Compound & Space group & System & Functional & Result \\
\hline
Hf5Os4Co & No. 123 & -3% equibiaxial strain in (001) & DFT-HSE06 & magnetic moment 0.13 μB/atom \\
Ba2CoPtN & No. 123 & at 4 GPa & DFT-r2SCAN & volume 21.8 Å³/atom \\
Rh8Al5Ga3 & No. 146 & - & DFT (LDA) & calculated band gap 0.00 eV \\
Pb2CdCl6 & No. 162 & - & r2SCAN+rVV10 & formation energy -1.36 eV/atom \\